Calculated properties

DFT-PBE run on Si2CGe (P3m1) finished: density of states within about 0.2 eV of the Fermi level = 0.179 states/eV per atom
DFT (LDA) run on RuAl (P213), (001) surface, 9.5 Å film finished: density of states within about 0.2 eV of the Fermi level = 0.870 states/eV per atom
DFT-PBEsol run on Mo2W3(010) slab (Fmmm, #69), 6.8-Å-thick slab finished: density of states within about 0.2 eV of the Fermi level = 0.914 states/eV per atom
DFT-PBE run on Cu3InO2 (R-3m, #166) finished: density of states within about 0.2 eV of the Fermi level = 0.050 states/eV per atom
DFT-PBE run on WMoN (Imma), (110) surface, 4.5 Å film finished: density of states within about 0.2 eV of the Fermi level = 0.930 states/eV per atom
DFT-r2SCAN run on GeSiTi2(100) slab (C2/m, #12), 8.7-Å-thick slab finished: density of states within about 0.2 eV of the Fermi level = 0.661 states/eV per atom
rev-vdW-DF2 run on HfTe2 (P-3m1), sheet, 3 layers finished: density of states within about 0.2 eV of the Fermi level = 0.185 states/eV per atom
DFT-PBE run on hcp Hf(10-10) slab, 13.7-Å-thick slab finished: density of states within about 0.2 eV of the Fermi level = 1.172 states/eV per atom